At the HSE06 ΔSCF on r2SCAN+rVV10 geometries level, a surface Hf atom (bonded to 6 O, and to N of the adsorbate; 1.7 Å below the adsorbate-free surface's top heavy atom; one of 2 alike) beside the adsorbed product of the step O-Hf(NEtMe)3* → O-Hf(NEtMe)(NMeCHMe)* + HNEtMe (earlier: Hf(NEtMe)4 binds at O-H and loses NEtMe as HNEtMe) on hydroxylated m-HfO2(-111) slab with 2.3 singly coordinated and 2.3 bridge-bonded OH groups per nm² of surface (coverage 0.76 per nm²) (remark: its lab check passed, but had no case like this; its calibration, in a metal, may not carry over; the product may have lower forms; less sure, as electrons probably drifted into a level that the hole pulls down; less sure for a transition metal in a compound) shows a core-level Hf 4f7/2 binding energy (from the vacuum level of the adsorbate-free surface, calibrated to one measured line) of 21.19 eV.
At the HSE06 ΔSCF on r2SCAN+rVV10 geometries level, a Hf atom (in C8H21HfN2O; bonded to O and 2 N, and to 2 O of the surface) of the adsorbed product of the step O-Hf(NEt2)3* + H2O → O-Hf(NEt2)2(OH)* + HNEt2 (earlier: Hf(NEt2)4 binds at O-H and loses NEt2 as HNEt2) on α-cristobalite SiO2(101) surface with 4.9 single silanol groups per nm² (coverage 0.61 per nm²) (remark: its lab check passed, but had no case like this; its calibration, in a metal, may not carry over; the product may have lower forms; less sure for a transition metal in a compound) shows a core-level Hf 4f7/2 binding energy (from the vacuum level of the adsorbate-free surface, calibrated to one measured line) of 21.10 eV.